{"formula": "wurtzite GaN", "sg": "P63mc", "case": "Sc on Ga's site next to interstitial N, charge 0, C1 but nearly Cs symmetry", "xc": "r2SCAN", "nitrogen–nitrogen bond distance in the defect centre [Å]": 1.342, "net integrated spin magnetization [Bohr magnetons]": 1}
{"formula": "rhombohedral lanthanum aluminum oxide", "case": "nitrogen-for-oxygen substitution neighboring a nitrogen-for-oxygen substitution, C1-symmetric defect with net charge +2", "xc": "RPBE at r2SCAN's lattice", "nitrogen–nitrogen bond distance in the defect centre [Å]": 1.296}
{"formula": "c-boron nitride", "case": "interstitial nitrogen, +1 charge state, point group D2d", "xc": "RPBE at r2SCAN's lattice", "nitrogen–nitrogen bond distance in the defect centre [Å]": 1.248}
{"formula": "sinoite (disilicon dinitride oxide)", "case": "boron-for-silicon substitution neighboring a nitrogen-on-oxygen antisite, C1-symmetric defect with net charge +2", "xc": "PBEsol at r2SCAN's lattice", "remark": "the ground state's spin is unsure", "nitrogen–nitrogen bond distance in the defect centre [Å]": 1.285, "defect bond length d_B-N (shortest) [Å]": 1.386}
{"formula": "wurtzite AlN", "sg": "P63mc", "case": "Sc on Al's site next to interstitial N, charge +2, C1 but nearly Cs symmetry", "xc": "PBEsol at r2SCAN's lattice", "nitrogen–nitrogen bond distance in the defect centre [Å]": 1.201}
{"formula": "beta-Si3N4 (10-10) (clean surface)", "case": "surface N atom (bonded to N and 2 Si; 0.1 Å below the adsorbate-free surface's top heavy atom; one of 2 alike) beside intact adsorbed O3, adsorption density 0.76 nm⁻²", "xc": "r2SCAN+rVV10", "remark": "a bond of the surface opens", "bond length d(N-N) [Å]": 1.59, "d_min(N–Si) [Å]": 1.74, "longest N–Si bond length [Å]": 1.81}